DFT results

compound; case; theory; remark; electron work function (EWF) with adsorbate [eV]
O-terminated TiN(111) (1 ML of O on the sites of the next N layer, with H on one third of the O atoms); reacted CF2 (turned into CHF2 (with H from the slab, on O)), coverage 1.08 per nm²; r2SCAN on r2SCAN+rVV10 geometries; "an idealized termination; other products may be lower"; 4.04